rev-vdW-DF2//r2SCAN+rVV10 predicts that the reaction Zr(OiPr)2* + F* + iPrOH(g) → Zr(OiPr)3* + HF(g) at a top Zr atom (originally bonded to 6 F; already out on the surface, 6.4 Å from its lattice site) on fluorinated m-ZrO2(-111) with 18.0 F/nm² (in a rebuilt form of the surface, 1.33 nm² cell) (remark: not checked against measurements; includes a rearrangement of the surface; the surface has many rebuilt forms, and lower ones may exist; the surface is metastable, as it has a lower form) has an energy of reaction for ligand uptake of 0.05 eV. ωB97M-V//r2SCAN+rVV10 gives the reaction Zr(C2H5)3* + F* + Zn(C2H5)2(g) → Zr(C2H5)4* + ZnF(C2H5)(g) at a top Zr atom (originally bonded to 6 F) on β-ZrF4(-111) (1.80 nm² cell) (remark: not checked against measurements) an energy of reaction for ligand uptake of 1.58 eV. HSE06-D3(BJ)//r2SCAN+rVV10 predicts that the reaction Al(NMe2)2* + F* + Ga(NMe2)3(g) → Al(NMe2)3* + GaF(NMe2)2(g) at a top Al atom (originally bonded to 3 F and 3 O) on fluorinated α-Al2O3(0001) with 10.2×10¹⁴ F/cm² (in a rebuilt form of the surface, 1.37 nm² cell) (remark: not checked against measurements; a state may be metastable; the surface has many rebuilt forms, and lower ones may exist) has an energy of reaction for ligand uptake of 0.87 eV. r2SCAN+rVV10 gives the reaction Cd* + F* + CH3OH(g) → Cd(OCH3)* + HF(g) at a top Cd atom (originally bonded to 7 F) on CdF2(111) (1.50 nm² cell) (remark: not checked against measurements; a state may be metastable) an energy of reaction for ligand uptake of 0.30 eV.